Computed values

When Ni substituting for Ga (site 2 of 2) in β-Ga2Se3 (Cc) (8.33% Ni) is calculated with PBEsol (remark: doubtful: the moment doesn't fit the electron count, so bands are partly filled on this k-mesh), the calculated width of the largest electronic gap close to EF is 0.636 eV and the calculated energy gap between occupied and unoccupied states is 0.000 eV. Measurements on undoped Ga2Se3 (β, Cc) find a band gap of 2.04 eV (77 K, indirect, electroabsorption).
When Ga₂B₃N₅ (Cm) is calculated with GW (G0W0 from r2SCAN), the calculated width of the largest electronic gap close to EF is 4.090 eV and the calculated energy gap between occupied and unoccupied states is 4.090 eV.
When a neutral vacant Ba site in TiBaO₃ (Pm) (periodic cell with 30 atoms) is calculated with LDA (remark: doubtful: the moment doesn't fit the electron count, so bands are partly filled on this k-mesh), the calculated width of the largest electronic gap close to EF is 1.971 eV and the calculated energy gap between occupied and unoccupied states is 0.000 eV. In the lab, TiBaO3 (perovskite) shows a band gap of 3.2 eV (approximate, undoped).
We ran r2SCAN0 on perovskite GaYO₃ (Pnma) and found that its calculated width of the largest electronic gap close to EF is 7.344 eV and its calculated energy gap between occupied and unoccupied states is 7.344 eV.
When a neutral Sr vacancy in SrBiBS4 (P-1) (28-atom cell) is calculated with HSE06, the calculated width of the largest electronic gap close to EF is 2.372 eV and the calculated energy gap between occupied and unoccupied states is 2.372 eV.
We ran r²SCAN on Sb at the Mg position in MgKRbCl₄ (I4mm) (1 in every 5 substituted) and found that its calculated width of the largest electronic gap close to EF is 1.941 eV and its calculated energy gap between occupied and unoccupied states is 1.388 eV.
We ran LDA on Al₃Ga₅As₆Sb₂ (Pm) and found that its calculated width of the largest electronic gap close to EF is 0.319 eV and its calculated energy gap between occupied and unoccupied states is 0.319 eV.
When ilmenite-type TiZnO₃ is calculated with HSE12s, the calculated width of the largest electronic gap close to EF is 5.297 eV and the calculated energy gap between occupied and unoccupied states is 5.297 eV. Experimentally, it has a band gap of 3.1 eV.
When a neutral Te-on-Mo antisite defect (site 1 of 2) in Mo₆BaTe₆ (P-6) (periodic cell with 26 atoms) is calculated with HISS, the calculated width of the largest electronic gap close to EF is 0.434 eV and the calculated energy gap between occupied and unoccupied states is 0.434 eV.
When a neutral vacant Ga site (site 1 of 2) in Al₃Ga₂In₃N₈ (Cmm2) (periodic cell with 32 atoms) is calculated with HSE06 (remark: doubtful: a hybrid seldom loses a moment, so this one has probably kept a false state from its start), the calculated width of the largest electronic gap close to EF is 1.335 eV, the calculated energy gap between occupied and unoccupied states is 0.000 eV, the total spin moment per cell is 0.000 Bohr magnetons and the highest spin moment of any atom is 0.000 Bohr magnetons.
When AlSc₂YN₄ (Cmmm) is calculated with HSE06, the calculated width of the largest electronic gap close to EF is 1.196 eV and the calculated energy gap between occupied and unoccupied states is 1.196 eV.
When a neutral vacant Ge site in VGeO₄ (I-4) (periodic cell with 30 atoms) is calculated with r²SCAN, the calculated width of the largest electronic gap close to EF is 2.753 eV and the calculated energy gap between occupied and unoccupied states is 0.916 eV.